Calculated properties

Al₂STe₂ (space group Imm2); r2SCAN meta-GGA (remark: doubtful: two programs disagree under PBEsol); average volume per atom 29.6 Å³ per atom
Mg4TeSe3 (space group Pm-3m); AM05; formation energy -1.09 eV per atom
wurtzite InAs (space group P63mc), -4.5% biaxial strain in the (0001) plane; BEEF-vdW; energy relative to the unstrained structure 42.19 meV atom⁻¹; average in-plane stress (tensile positive) -5.293 GPa
KAgF₂ (space group R3̄m); HSE06+BSE; electron–hole binding energy of the lowest direct excitonic state 2.316 eV; lowest bright exciton energy 3.706 eV; refractive index n at 589 nm with electron-hole interaction 1.833
CdHgZn₂S₄ (space group P3m1); TASK; CBM effective mass 0.22 m_e
Pd₂CuSn₄ (space group R3̄m), under biaxial strain of +1.6% in the (101̄0) plane; r2SCAN meta-GGA; out-of-plane strain normal to (101̄0) -1.894 %
Mg₅GaSn (space group P4/mmm); DFT (PBEsol); average volume per atom 21.9 Å³ per atom
Hf₃TaPt₈ (space group Immm); r2SCAN meta-GGA; density of states N(E) averaged over approximately E_F ± 0.4 eV 0.454 states/eV per atom; maximum zone-centre phonon frequency ω_max of the modelled cell 167.4 1/cm